DFT results

CrCs₂PS₅ (#4) was studied in r²SCAN+rVV10, where its magnetic moment per atom equals 0.00 μB per atom.

AsCuNa₂ (#63) was studied in r²SCAN, where its optical dielectric constant calculated with r2SCAN equals 9.31.